We ran DFT (PBEsol) on the PbGeSSe(110) surface [Pmn21] (7.6 Å slab) and found that its mean distance to the nearest neighbour is 2.608 Å, its distance between the film's outermost nuclei is 6.871 Å and its shortest distance between two atoms is 2.510 Å.

We ran DFT (PBE) on the P2-type NaCoO2(11-20) surface (5.9 Å slab) and found that its mean distance to the nearest neighbour is 1.957 Å, its distance between the film's outermost nuclei is 5.200 Å and its shortest distance between two atoms is 1.831 Å.

When the KSnAs(10-10) surface [P63mc] (14.2 Å slab) is calculated with r2SCAN meta-GGA, the mean distance to the nearest neighbour is 2.892 Å, the distance between the film's outermost nuclei is 14.38 Å and the shortest distance between two atoms is 2.635 Å.

When a two-dimensional structure of alpha-TiCl3 [R-3] (thickness of 3 layers) is calculated with PBE+D3(BJ), the mean distance to the nearest neighbour is 2.412 Å, the height between the outermost atoms is 14.59 Å and the mean spacing of the layers is 5.886 Å.

We ran DFT (PBEsol) on the (010) surface of Ni2GeSi [P21/m] (8.5 Å film) and found that its mean distance to the nearest neighbour is 2.267 Å, its distance between the film's outermost nuclei is 6.987 Å and its shortest distance between two atoms is 2.232 Å.

We ran DFT (PBEsol) on the (11-20) surface of ScNbC2 [R-3m] (9.5 Å film) and found that its mean distance to the nearest neighbour is 2.125 Å, its distance between the film's outermost nuclei is 7.878 Å and its shortest distance between two atoms is 2.034 Å.

When the InP(110) surface (8.3 Å slab) is calculated with DFT (PBEsol), the mean distance to the nearest neighbour is 2.522 Å, the distance between the film's outermost nuclei is 6.728 Å and the shortest distance between two atoms is 2.512 Å.

We ran r2SCAN meta-GGA on the Ta2WMo2(010) surface [Fmmm] (4.6 Å slab) and found that its mean distance to the nearest neighbour is 2.619 Å, its distance between the film's outermost nuclei is 2.333 Å and its shortest distance between two atoms is 2.519 Å.

We ran DFT (PBEsol) on the δ-WN(11-20) surface (10.0 Å slab) and found that its mean distance to the nearest neighbour is 2.137 Å, its distance between the film's outermost nuclei is 8.401 Å and its shortest distance between two atoms is 2.093 Å.

When the (11-20) face of pilsenite (Bi4Te3) (8.9 Å slab) is calculated with DFT (PBE), the mean distance to the nearest neighbour is 2.990 Å, the distance between the film's outermost nuclei is 6.665 Å and the shortest distance between two atoms is 2.882 Å.

When the Au3In(100) surface [Pmmn] (9.4 Å slab) is calculated with DFT-LDA, the mean distance to the nearest neighbour is 2.883 Å, the distance between the film's outermost nuclei is 7.424 Å and the shortest distance between two atoms is 2.864 Å.

When the CrNb2CN2(010) surface [Imm2] (4.3 Å slab) is calculated with r2SCAN meta-GGA, the mean distance to the nearest neighbour is 2.081 Å, the distance between the film's outermost nuclei is 2.665 Å and the shortest distance between two atoms is 2.017 Å.

We ran DFT (PBEsol) on the ZnSiN2(11-20) surface [P3m1] (9.1 Å slab) and found that its mean distance to the nearest neighbour is 1.764 Å, its distance between the film's outermost nuclei is 8.275 Å and its shortest distance between two atoms is 1.639 Å.

When the InGaBP3(11-20) surface [P3m1] (3.7 Å slab) is calculated with DFT (PBEsol), the mean distance to the nearest neighbour is 2.116 Å, the distance between the film's outermost nuclei is 2.650 Å and the shortest distance between two atoms is 1.868 Å.

We ran DFT (PBEsol) on the GaAlNP(010) surface [Cm] (7.0 Å slab) and found that its mean distance to the nearest neighbour is 1.983 Å, its distance between the film's outermost nuclei is 6.411 Å and its shortest distance between two atoms is 1.818 Å.

We ran DFT (PBEsol) on the MnP-type PtSi(010) surface (3.6 Å slab) and found that its mean distance to the nearest neighbour is 2.433 Å, its distance between the film's outermost nuclei is 2.660 Å and its shortest distance between two atoms is 2.433 Å.

We ran DFT (PBEsol) on the ZrO2(100) surface [P42/nmc] (5.4 Å slab) and found that its mean distance to the nearest neighbour is 2.065 Å, its distance between the film's outermost nuclei is 3.809 Å and its shortest distance between two atoms is 2.041 Å.

When the WGeSi(001) surface [Cmcm] (9.3 Å slab) is calculated with DFT (PBE), the mean distance to the nearest neighbour is 2.556 Å, the distance between the film's outermost nuclei is 7.618 Å and the shortest distance between two atoms is 2.529 Å.

We ran DFT (PBEsol) on the (001) surface of Sc2InN3 [Immm] (19.2 Å film) and found that its mean distance to the nearest neighbour is 2.185 Å, its distance between the film's outermost nuclei is 17.63 Å and its shortest distance between two atoms is 2.118 Å.

When the (001) surface of MoNi4 [I4/m] (3.5 Å film) is calculated with DFT (PBEsol), the mean distance to the nearest neighbour is 2.373 Å, the distance between the film's outermost nuclei is 1.640 Å and the shortest distance between two atoms is 2.373 Å.

We ran r²SCAN+D3(BJ) on a two-dimensional structure of AlSe [C2/m] (thickness of 4 layers) and found that its mean distance to the nearest neighbour is 2.449 Å, its height between the outermost atoms is 19.69 Å and its mean spacing of the layers is 5.513 Å.

When the (0001) surface of trigonal Te [P3121] (4.0 Å film) is calculated with DFT (PBEsol), the mean distance to the nearest neighbour is 2.598 Å, the distance between the film's outermost nuclei is 1.569 Å and the shortest distance between two atoms is 2.598 Å.

We ran DFT (PBE) on the ZrNbC2(11-20) surface [R-3m] (8.1 Å slab) and found that its mean distance to the nearest neighbour is 2.176 Å, its distance between the film's outermost nuclei is 6.370 Å and its shortest distance between two atoms is 2.076 Å.

We ran DFT (PBE) on the HgZnBiBr(11-20) surface [P3m1] (4.7 Å slab) and found that its mean distance to the nearest neighbour is 2.674 Å, its distance between the film's outermost nuclei is 3.392 Å and its shortest distance between two atoms is 2.655 Å.